DFT-LDA gives orthorhombic ordered TaAs<sub>0.5</sub>P<sub>0.5</sub> (space group Imm2) (Imm2 ordering, 50% unlike pairs) (remark: doubtful: it includes the strain energy of another functional's geometry) an energy relative to the Imm2 order with 17% unlike pairs of -2.928 meV/atom.